Calculated properties

Task: estimate the r2SCAN result for the recoil ejection of WO from the surface of O/W(110) at a coverage of 3.5 atoms/nm² (kick along the outward normal to the group WO as a whole with ligands that it shared with its neighbours, which has 10 W-W and 2 O-W bonds to the surface and whose W lies 1.15 Å below the highest atom, 0.85 nm² cell at 0 K) (remark: this method missed its lab check on differences between elements' cohesive energies).
Answer: E_removal (neutral WO to infinite separation, unrelaxed) 13.06 eV